Relaxed structures from a DFT study of interstitial Zn at the Al core of the 30° Shockley partial in AlSb (F-43m)

They can include metastable forms and reference structures, such as a clean host or a free molecule. Learned potentials proposed many of the starting structures, and made any amorphous part.

The defect in the dipole's cell (Al288Sb288Zn, charge +2), relaxed in r2SCAN:
577
Lattice="23.3494 -21.4254 1.0394 22.1577 21.4254 -0.9375 0 0 17.4789" pbc="T T T"
Sb 13.612 10.242 -0.4
Al 16.152 11.125 -0.269
Al 31.292 11.134 -0.332
Sb 18.728 6.681 -0.215
Sb 26.305 6.669 -0.177
Al 21.254 7.562 -0.177
Al 28.814 7.564 -0.232
Sb 21.227 10.236 -0.195
Sb 28.786 10.231 -0.241
Al 23.75 11.123 -0.187
Sb 16.182 13.811 -0.244
Sb 23.753 13.797 -0.152
Al 18.723 14.691 -0.162
Al 26.27 14.688 -0.183
Sb 23.864 3.104 -0.089
Al 18.798 4.009 -0.14
Al 26.371 3.999 -0.11
Sb 18.791 17.37 -0.069
Sb 26.297 17.363 -0.103
Al 23.999 0.434 0.041
Al 16.572 0.454 0.046
Al 21.331 18.281 -0.044
Sb 14.118 -0.491 0.134
Al 14.141 -3.172 0.296
Al 29.244 -3.135 0.263
Sb 31.909 -7.572 0.421
Sb 34.47 -3.931 0.409
Al 11.683 -6.869 0.496
Al 34.444 -6.644 0.52
Sb 11.711 -4.24 0.504
Sb 9.135 -7.637 0.637
Al 35.044 0.736 0.597
Al 6.642 -3.151 0.766
Al 37.041 -3.113 0.883
Sb 6.695 -0.459 0.922
Al 4.248 0.485 1.032
Sb 44.888 -0.462 1.16
Al 42.392 0.452 1.226
Sb 4.61 3.14 1.313
Sb 37.328 -0.458 1.369
Al 7.179 4.007 1.389
Sb 7.238 6.686 1.491
Al 37.633 4.081 1.581
Sb 37.624 6.739 1.642
Al 9.79 7.539 1.699
Sb 12.439 3.069 1.822
Sb 35.109 3.261 1.771
Al 32.564 7.648 1.832
Sb 32.563 10.299 1.844
Al 12.342 11.159 1.76
Al 14.966 4 1.949
Sb 14.91 6.677 1.865
Sb 30.085 6.682 1.945
Sb 17.428 10.241 1.928
Sb 10.433 -0.672 1.992
Sb 32.835 -0.448 2.046
Al 30.145 4.009 2.002
Sb 22.522 6.671 2.016
Al 17.445 7.564 1.955
Al 25.04 7.559 2.008
Sb 25.008 10.23 1.994
Al 19.961 11.124 1.988
Al 27.525 11.117 1.952
Sb 19.979 13.801 2.024
Sb 27.518 13.786 1.984
Al 22.506 14.695 2.043
Sb 20.074 3.113 2.068
Sb 27.645 3.109 2.078
Al 22.593 3.999 2.085
Sb 22.561 17.371 2.132
Al 25.085 18.28 2.109
Sb 25.276 -0.465 2.237
Al 12.818 0.444 2.25
Al 20.24 0.446 2.244
Al 27.77 0.439 2.22
Sb 17.733 -0.451 2.291
Sb 20.397 -18.295 2.387
Al 22.924 -17.388 2.351
Sb 22.994 -14.714 2.435
Al 25.525 -13.823 2.447
Al 22.988 -6.692 2.448
Sb 22.922 -4.02 2.376
Al 17.878 -3.123 2.401
Al 25.44 -3.135 2.386
Al 17.98 -13.801 2.497
Sb 17.978 -11.134 2.527
Sb 25.55 -11.145 2.479
Al 28.083 -10.261 2.528
Al 20.496 -10.248 2.479
Sb 20.468 -7.577 2.463
Sb 28.078 -7.579 2.499
Al 15.421 -6.703 2.546
Sb 15.377 -4.031 2.495
Sb 30.576 -3.999 2.48
Al 33.116 -3.099 2.528
Al 30.613 -6.688 2.579
Al 10.397 -3.285 2.614
Sb 33.165 -11.188 2.688
Al 12.934 -10.279 2.675
Sb 12.921 -7.62 2.708
Sb 35.715 -7.564 2.741
Al 7.871 -6.757 2.836
Sb 7.883 -4.094 2.899
Al 38.265 -6.717 2.973
Al 8.156 0.454 2.995
Sb 38.327 -4.032 3.063
Al 40.889 -3.146 3.161
Sb 3.087 -0.464 3.226
Zn 34.942 0.844 3.197
Al 0.601 0.46 3.283
Sb 41.126 -0.469 3.39
Al 38.648 0.457 3.555
Sb 8.5 3.078 3.559
Sb 38.802 3.138 3.757
Al 11.077 3.904 3.94
Sb 11.073 6.609 3.914
Al 36.375 7.61 3.851
Al 33.87 4.123 4.037
Sb 33.848 6.773 3.978
Al 13.607 7.544 4.026
Sb 13.611 10.241 3.968
Al 31.298 11.156 4.041
Al 28.82 7.57 4.132
Sb 28.793 10.241 4.126
Al 16.151 11.123 4.102
Sb 16.178 13.807 4.128
Sb 16.253 3.11 4.175
Sb 31.424 3.105 4.176
Al 18.786 4 4.232
Sb 18.72 6.675 4.157
Sb 26.311 6.675 4.192
Al 21.249 7.561 4.193
Sb 21.226 10.236 4.176
Al 23.751 11.127 4.182
Sb 23.763 13.804 4.218
Al 18.717 14.69 4.21
Al 26.284 14.698 4.185
Al 31.592 0.43 4.316
Sb 23.872 3.108 4.278
Al 26.379 4.004 4.254
Sb 18.778 17.369 4.303
Sb 26.338 17.377 4.266
Al 21.316 18.276 4.329
Sb 21.531 -0.456 4.423
Sb 29.079 -0.46 4.397
Al 16.406 0.448 4.441
Al 24.029 0.439 4.412
Sb 24.17 -18.289 4.527
Al 26.707 -17.386 4.545
Al 19.163 -17.385 4.593
Sb 26.783 -14.71 4.635
Al 21.741 -13.816 4.628
Sb 24.262 -7.578 4.639
Al 19.209 -6.691 4.649
Sb 19.149 -4.02 4.583
Sb 26.734 -4.022 4.588
Al 21.658 -3.126 4.553
Al 29.258 -3.127 4.631
Sb 13.878 -0.471 4.559
Sb 19.218 -14.71 4.667
Al 29.323 -13.828 4.705
Sb 21.754 -11.141 4.661
Sb 29.36 -11.144 4.726
Al 16.723 -10.253 4.724
Al 24.28 -10.254 4.659
Sb 16.697 -7.586 4.714
Al 26.791 -6.699 4.669
Al 14.098 -3.14 4.669
Sb 14.215 -11.163 4.82
Al 31.9 -10.261 4.846
Sb 31.916 -7.562 4.789
Sb 34.484 -3.909 4.79
Al 11.624 -6.691 4.874
Al 34.449 -6.627 4.89
Sb 11.589 -3.996 4.887
Sb 9.126 -7.608 5.011
Al 6.707 -3.159 5.132
Sb 6.969 -0.476 5.237
Al 37.068 -3.124 5.253
Al 4.439 0.453 5.373
Sb 44.841 -0.467 5.541
Al 42.359 0.455 5.604
Al 35.112 0.74 5.606
Sb 37.44 -0.49 5.737
Sb 4.637 3.125 5.674
Al 7.195 3.999 5.739
Sb 7.247 6.681 5.848
Al 37.63 4.125 5.97
Sb 37.639 6.774 6.026
Al 9.794 7.54 6.061
Al 12.342 11.16 6.127
Sb 12.399 3.044 6.214
Sb 35.133 3.308 6.216
Sb 14.897 6.66 6.239
Al 32.58 7.623 6.184
Sb 32.569 10.279 6.202
Al 14.944 3.976 6.328
Sb 30.09 6.682 6.306
Al 17.435 7.555 6.327
Sb 17.423 10.236 6.3
Al 27.523 11.114 6.319
Sb 20.076 3.113 6.432
Sb 27.648 3.107 6.442
Al 22.593 4.001 6.447
Al 30.145 4.011 6.352
Sb 22.522 6.672 6.383
Al 25.039 7.56 6.373
Sb 25.007 10.23 6.362
Al 19.957 11.122 6.358
Sb 19.977 13.801 6.393
Sb 27.513 13.781 6.358
Al 22.506 14.696 6.41
Sb 32.904 -0.423 6.545
Sb 22.563 17.373 6.496
Al 25.089 18.286 6.467
Sb 17.755 -0.458 6.591
Sb 25.303 -0.46 6.609
Al 20.251 0.446 6.577
Al 27.81 0.438 6.574
Al 22.924 -17.385 6.723
Sb 20.399 -18.294 6.759
Sb 22.992 -14.71 6.806
Al 25.52 -13.815 6.818
Sb 25.549 -11.139 6.848
Sb 20.473 -7.569 6.838
Al 22.994 -6.687 6.82
Sb 15.378 -4.039 6.835
Sb 22.93 -4.014 6.75
Sb 30.581 -4.003 6.847
Al 17.877 -3.128 6.755
Al 25.45 -3.13 6.754
Al 12.666 0.426 6.801
Al 17.996 -13.784 6.869
Sb 17.985 -11.12 6.903
Al 28.083 -10.258 6.9
Al 20.504 -10.239 6.852
Sb 28.079 -7.577 6.869
Al 15.426 -6.71 6.899
Al 30.613 -6.689 6.949
Al 33.111 -3.082 6.905
Al 12.935 -10.288 7.001
Sb 12.924 -7.63 6.998
Sb 33.166 -11.187 7.054
Sb 35.714 -7.564 7.11
Al 7.864 -6.764 7.22
Al 10.373 -3.281 7.19
Sb 7.862 -4.106 7.309
Al 38.265 -6.727 7.35
Sb 38.327 -4.043 7.443
Al 40.888 -3.152 7.542
Sb 3.112 -0.454 7.528
Al 8.003 0.483 7.549
Al 0.612 0.458 7.619
Sb 10.37 -0.664 7.805
Sb 41.144 -0.477 7.798
Al 38.685 0.482 7.891
Sb 8.463 3.11 7.948
Sb 38.827 3.151 8.12
Al 36.368 7.649 8.223
Al 11.056 3.921 8.321
Sb 11.064 6.621 8.286
Sb 13.61 10.244 8.337
Al 33.831 4.154 8.372
Sb 33.845 6.798 8.369
Al 13.603 7.548 8.396
Al 31.294 11.13 8.403
Sb 16.274 3.11 8.541
Sb 18.726 6.681 8.525
Al 28.815 7.564 8.494
Sb 21.227 10.236 8.544
Sb 28.787 10.231 8.492
Al 16.151 11.124 8.476
Sb 16.18 13.81 8.506
Sb 23.862 3.105 8.643
Sb 31.392 3.146 8.557
Al 18.796 4.01 8.597
Al 26.369 4.001 8.615
Sb 26.305 6.671 8.557
Al 21.253 7.562 8.561
Al 23.75 11.123 8.551
Sb 23.753 13.797 8.587
Al 18.72 14.692 8.582
Al 26.271 14.688 8.555
Sb 26.299 17.362 8.636
Al 31.577 0.484 8.681
Sb 18.787 17.372 8.681
Al 21.329 18.28 8.702
Sb 21.492 -0.453 8.791
Sb 29.089 -0.458 8.777
Al 24.003 0.435 8.768
Al 16.57 0.454 8.785
Sb 24.174 -18.292 8.894
Al 26.714 -17.391 8.904
Al 21.646 -3.123 8.919
Sb 14.116 -0.492 8.872
Al 19.184 -17.377 8.968
Sb 19.226 -14.705 9.04
Sb 26.784 -14.715 8.996
Al 21.747 -13.813 9.001
Sb 21.76 -11.139 9.032
Al 24.284 -10.252 9.031
Sb 24.267 -7.576 9.01
Al 19.199 -6.684 9.02
Al 26.795 -6.695 9.039
Sb 19.134 -4.012 8.953
Sb 26.741 -4.018 8.958
Al 14.14 -3.172 9.034
Al 29.268 -3.129 8.998
Al 29.327 -13.842 9.069
Sb 29.358 -11.155 9.094
Al 16.715 -10.242 9.095
Sb 16.683 -7.574 9.088
Sb 14.194 -11.116 9.194
Al 31.897 -10.271 9.216
Sb 31.908 -7.573 9.16
Al 11.684 -6.87 9.234
Sb 11.71 -4.241 9.242
Sb 34.462 -3.938 9.159
Al 34.442 -6.651 9.265
Sb 9.136 -7.64 9.375
Al 6.643 -3.15 9.506
Al 37.031 -3.154 9.618
Sb 6.698 -0.459 9.663
Al 4.251 0.485 9.775
Sb 44.881 -0.463 9.917
Sb 37.335 -0.477 10.006
Al 42.382 0.451 9.999
Sb 4.611 3.14 10.053
Al 7.18 4.006 10.129
Sb 7.238 6.686 10.231
Al 37.645 4.116 10.328
Sb 37.63 6.766 10.384
Al 9.789 7.538 10.439
Al 35.076 0.73 10.466
Sb 35.113 3.327 10.55
Al 12.342 11.154 10.5
Sb 12.439 3.069 10.561
Sb 14.909 6.677 10.604
Al 32.569 7.643 10.566
Sb 32.564 10.295 10.58
Sb 10.435 -0.672 10.73
Al 14.966 4 10.688
Al 30.109 4.036 10.73
Sb 30.079 6.701 10.679
Al 17.445 7.562 10.696
Al 25.039 7.559 10.743
Sb 17.429 10.24 10.67
Sb 25.009 10.23 10.731
Al 19.962 11.122 10.728
Al 27.525 11.116 10.688
Sb 27.519 13.785 10.721
Sb 20.073 3.113 10.804
Sb 27.625 3.11 10.808
Al 22.592 3.999 10.819
Sb 22.522 6.671 10.753
Sb 19.98 13.799 10.764
Al 22.508 14.693 10.783
Al 25.088 18.278 10.849
Sb 32.81 -0.467 10.932
Al 27.772 0.44 10.926
Sb 22.564 17.368 10.873
Sb 17.732 -0.451 11.027
Sb 25.277 -0.465 10.959
Al 12.819 0.444 10.989
Al 20.238 0.445 10.977
Sb 20.406 -18.295 11.137
Al 22.931 -17.388 11.096
Sb 22.924 -4.018 11.112
Al 17.878 -3.123 11.139
Al 25.442 -3.134 11.119
Sb 22.995 -14.713 11.177
Al 17.99 -13.79 11.237
Al 25.525 -13.824 11.188
Sb 25.548 -11.146 11.219
Al 20.5 -10.244 11.218
Sb 20.47 -7.573 11.201
Sb 28.074 -7.583 11.239
Al 22.99 -6.69 11.185
Sb 15.377 -4.031 11.234
Sb 30.57 -4.011 11.225
Sb 17.981 -11.126 11.267
Al 28.081 -10.264 11.268
Al 15.422 -6.704 11.285
Al 30.608 -6.699 11.322
Al 33.113 -3.134 11.295
Sb 33.163 -11.19 11.428
Al 12.934 -10.279 11.414
Sb 12.921 -7.62 11.447
Al 10.398 -3.286 11.353
Sb 35.711 -7.57 11.485
Al 7.872 -6.758 11.572
Sb 7.884 -4.095 11.637
Al 38.257 -6.712 11.72
Al 8.16 0.454 11.735
Sb 38.305 -4.021 11.822
Al 40.87 -3.143 11.906
Sb 3.09 -0.466 11.968
Al 0.605 0.458 12.029
Sb 41.042 -0.459 12.145
Al 38.549 0.491 12.278
Sb 8.501 3.079 12.298
Sb 38.794 3.157 12.503
Al 36.37 7.609 12.598
Al 11.078 3.904 12.68
Sb 11.074 6.609 12.653
Sb 33.837 6.781 12.729
Sb 13.612 10.238 12.708
Al 33.802 4.136 12.751
Al 13.608 7.542 12.766
Al 16.15 11.125 12.843
Al 31.297 11.157 12.776
Sb 16.255 3.11 12.914
Sb 31.358 3.144 12.912
Sb 18.722 6.673 12.896
Sb 26.307 6.676 12.929
Al 21.251 7.558 12.932
Al 28.814 7.578 12.872
Sb 21.229 10.234 12.915
Sb 28.791 10.246 12.866
Al 23.753 11.124 12.921
Sb 16.176 13.811 12.87
Al 18.716 14.691 12.947
Al 26.287 14.695 12.924
Al 31.476 0.484 13.049
Sb 23.865 3.107 13.015
Al 18.789 3.999 12.972
Al 26.369 4.006 12.992
Sb 23.766 13.801 12.957
Sb 18.777 17.369 13.038
Sb 26.341 17.374 13.005
Sb 29.011 -0.47 13.131
Al 24.022 0.438 13.136
Al 21.314 18.276 13.065
Sb 21.525 -0.458 13.155
Al 16.409 0.447 13.18
Sb 24.173 -18.292 13.272
Al 19.164 -17.383 13.336
Al 26.71 -17.387 13.286
Sb 19.147 -4.022 13.321
Sb 26.722 -4.027 13.326
Al 21.656 -3.128 13.289
Sb 13.88 -0.471 13.298
Sb 19.215 -14.709 13.41
Sb 26.782 -14.712 13.376
Al 21.738 -13.817 13.369
Al 29.322 -13.832 13.445
Sb 21.751 -11.142 13.401
Al 24.277 -10.257 13.399
Sb 24.256 -7.582 13.379
Al 19.208 -6.693 13.388
Al 26.784 -6.704 13.408
Al 14.099 -3.14 13.409
Al 29.245 -3.136 13.37
Sb 29.356 -11.15 13.466
Al 16.72 -10.255 13.465
Sb 16.695 -7.588 13.454
Sb 31.907 -7.573 13.533
Sb 34.466 -3.94 13.548
Sb 14.211 -11.163 13.562
Al 31.896 -10.27 13.587
Al 11.624 -6.691 13.613
Al 34.441 -6.65 13.639
Sb 11.59 -3.996 13.627
Sb 9.126 -7.606 13.748
Al 6.709 -3.16 13.871
Al 37.027 -3.094 14.007
Sb 6.974 -0.477 13.976
Al 4.446 0.452 14.111
Sb 44.821 -0.466 14.273
Al 42.332 0.455 14.337
Sb 37.224 -0.422 14.439
Sb 4.64 3.123 14.415
Al 7.197 3.998 14.48
Sb 7.248 6.68 14.588
Al 37.589 4.101 14.722
Sb 37.623 6.754 14.771
Al 9.795 7.539 14.801
Sb 35.067 3.304 14.897
Al 32.569 7.636 14.93
Sb 32.564 10.29 14.941
Al 12.344 11.155 14.868
Sb 12.4 3.044 14.954
Sb 14.898 6.659 14.979
Sb 17.425 10.234 15.037
Al 14.945 3.975 15.068
Al 30.117 4.029 15.114
Sb 22.523 6.67 15.124
Sb 30.079 6.696 15.051
Al 17.436 7.554 15.066
Al 25.04 7.557 15.116
Sb 25.008 10.228 15.103
Al 19.959 11.121 15.095
Al 27.523 11.113 15.063
Sb 19.979 13.8 15.129
Sb 27.513 13.781 15.1
Al 22.508 14.695 15.148
Sb 32.708 -0.48 15.206
Sb 20.078 3.112 15.173
Sb 27.628 3.109 15.184
Al 22.595 3.999 15.191
Sb 22.565 17.373 15.231
Al 25.09 18.285 15.204
Sb 17.757 -0.458 15.331
Sb 25.263 -0.467 15.344
Al 20.255 0.444 15.316
Al 27.756 0.438 15.311
Sb 20.394 -18.297 15.5
Al 22.92 -17.388 15.463
Sb 22.987 -14.714 15.546
Sb 22.921 -4.02 15.489
Al 17.878 -3.128 15.494
Al 25.438 -3.136 15.494
Al 12.667 0.426 15.542
Al 35.031 0.729 15.485
Al 17.981 -13.795 15.611
Al 25.516 -13.82 15.558
Sb 17.977 -11.129 15.643
Sb 25.542 -11.146 15.588
Al 28.076 -10.268 15.64
Al 20.497 -10.247 15.592
Sb 20.467 -7.576 15.578
Sb 28.065 -7.59 15.609
Al 15.426 -6.71 15.639
Al 22.987 -6.693 15.559
Sb 15.378 -4.039 15.575
Sb 30.547 -4.027 15.592
Al 33.069 -3.112 15.647
Al 12.934 -10.288 15.744
Sb 12.923 -7.63 15.739
Al 30.598 -6.708 15.692
Sb 33.166 -11.189 15.795
Sb 35.717 -7.571 15.852
Al 10.373 -3.281 15.93
Al 7.865 -6.765 15.959
Sb 7.863 -4.107 16.048
Al 38.262 -6.708 16.086
Sb 38.319 -4.02 16.178
Al 40.886 -3.149 16.275
Sb 3.112 -0.455 16.26
Al 0.612 0.458 16.344
Al 8.004 0.482 16.289
Sb 10.371 -0.665 16.545
Sb 41.111 -0.476 16.519
Al 38.617 0.412 16.631
Sb 8.464 3.11 16.688
Sb 38.8 3.102 16.852
Sb 11.065 6.62 17.026
Al 36.361 7.643 16.968
Al 11.056 3.921 17.061
Al 33.828 4.175 17.093
Sb 33.831 6.816 17.113
Al 13.604 7.547 17.136
Sb 16.275 3.11 17.282
Sb 31.393 3.129 17.283
Al 31.463 0.45 17.367
Sb 21.49 -0.454 17.536
Sb 28.997 -0.472 17.518
Sb 24.174 -18.293 17.631
Al 26.714 -17.391 17.642
Al 19.153 -17.393 17.701
Sb 26.784 -14.716 17.735
Al 21.736 -13.822 17.74
Sb 19.132 -4.014 17.693
Sb 26.723 -4.03 17.699
Al 21.644 -3.124 17.661
Sb 19.214 -14.719 17.778
Al 29.327 -13.842 17.808
Sb 29.358 -11.156 17.833
Sb 21.752 -11.147 17.771
Al 24.277 -10.259 17.772
Al 16.712 -10.244 17.836
Sb 16.682 -7.576 17.828
Sb 24.258 -7.585 17.75
Al 19.197 -6.686 17.76
Al 26.784 -6.704 17.78
Sb 14.193 -11.121 17.935
Al 31.898 -10.271 17.956
